DFT results

| crystal | space group | system | functional | volume [Å³/atom] |
|---|---|---|---|---|
| HfZrCN | P3m1 | +2.4% uniaxial strain along [1-100] | DFT-PBEsol | 12 |
| Al2SbAs | R3m | -0.8% biaxial strain in the (0001) plane | DFT-PBE | 27 |